Crystal  Symmetry  Case  observed  Theory  Remark  Result
Bi2SbTe4  Imma  -  -  DFT (r2SCAN)  -  cell parameter a 8.869 Å; b 12.41 Å; cell parameter along the c axis 9.014 Å; crystal density 7.031 g/cm3; mean nearest-neighbor separation 3.127 Å
In3AlN3As  Pm  -1.2% biaxial strain parallel to (100)  -  DFT (r2SCAN)  -  cell parameter a 5.918 Å; b 3.625 Å; cell parameter along the c axis 6.204 Å; crystal density 6.095 g/cm3; mean nearest-neighbor separation 2.085 Å; shortest As–neighbor distance in the first coordination shell 2.365 Å
Cu2HgSiS4  I-42m  under 6 GPa pressure  Cu2HgSiS4 (wurtz-stannite, Pmn21) at ambient pressure: density 5.218 g/cm³ (300 K, X-ray)  hybrid DFT (HSE06)  -  cell parameter a 5.369 Å; cell parameter along the c axis 10.12 Å; crystal density 5.512 g/cm3; mean nearest-neighbor separation 2.200 Å; shortest Hg–neighbor distance in the first coordination shell 2.514 Å; distance from Hg to its farthest first-shell neighbor 2.514 Å
La2Ir3RhGe4  P-4m2  under 5 GPa pressure  -  DFT (r2SCAN)  -  cell parameter a 4.253 Å; cell parameter along the c axis 10.04 Å; crystal density 11.41 g/cm3; mean nearest-neighbor separation 2.617 Å; shortest Ir–neighbor distance in the first coordination shell 2.442 Å; distance from Ir to its farthest first-shell neighbor 2.488 Å
WCo2  C2/m  under 12 GPa pressure  -  DFT (r2SCAN)  -  cell parameter a 7.993 Å; b 3.543 Å; cell parameter along the c axis 5.080 Å; crystal density 14.59 g/cm3; mean nearest-neighbor separation 2.462 Å; shortest W–neighbor distance in the first coordination shell 2.439 Å
Pt2Cu3Al5  P4/mmm  +3.6% [110] uniaxial strain  -  DFT (r2SCAN)  -  cell parameter a 3.135 Å; cell parameter along the c axis 14.03 Å; crystal density 8.626 g/cm3; mean nearest-neighbor separation 2.572 Å; shortest Al–neighbor distance in the first coordination shell 2.552 Å; distance from Al to its farthest first-shell neighbor 3.135 Å
V6CrRu  Cmmm  under 20 GPa pressure  -  DFT (r2SCAN)  -  cell parameter a 5.775 Å; b 8.195 Å; cell parameter along the c axis 4.052 Å; crystal density 7.945 g/cm3; mean nearest-neighbor separation 2.476 Å; shortest Ru–neighbor distance in the first coordination shell 2.506 Å
SnGe3Se2Te2  Pm  -  -  rev-vdW-DF2  -  cell parameter a 4.288 Å; b 4.147 Å; cell parameter along the c axis 12.08 Å; crystal density 5.826 g/cm3; mean nearest-neighbor separation 2.703 Å; cell angle beta (conventional cell) 95.78 °
CuGe2As3  Cc  under 2 GPa pressure  -  DFT (r2SCAN)  -  cell parameter a 6.787 Å; b 11.79 Å; cell parameter along the c axis 6.803 Å; crystal density 5.603 g/cm3; mean nearest-neighbor separation 2.352 Å; shortest Cu–neighbor distance in the first coordination shell 2.320 Å
C3Te2  Cmce  -  -  r²SCAN+D3(BJ)  doubtful  cell parameter a 6.532 Å
V3Zn  Pm-3m  treated as non-magnetic  -  DFT (PBEsol)  -  cell parameter a 3.741 Å; crystal density 6.918 g/cm3; mean nearest-neighbor separation 2.646 Å
Hf5ZrO2  C2  -  -  DFT (r2SCAN)  -  cell parameter a 9.679 Å; b 5.560 Å; cell parameter along the c axis 6.023 Å; crystal density 12.29 g/cm3; mean nearest-neighbor separation 2.236 Å; cell angle beta (conventional cell) 122.1 °